DFT results

At the r2SCAN meta-GGA level, cadmium replacing germanium (CdGe) in zincblende Ge0.5Si0.5 shows a Bader charge of the Cd atom (defect charge 0) of 0.02 e, a Bader charge of the Cd atom (defect charge -1) of -0.05 e and a Bader charge of the Cd atom (defect charge -2) of -0.12 e. According to r2SCAN meta-GGA, cadmium replacing silicon (CdSi) in quartz (O2Si) (space group P3_221) (remark: this charge state isn't settled) has a Bader charge of the Cd atom (defect charge +3) of 1.40 e, a Bader charge of the Cd atom (defect charge +2) of 1.35 e and a Bader charge of the Cd atom (defect charge 0) of 1.45 e.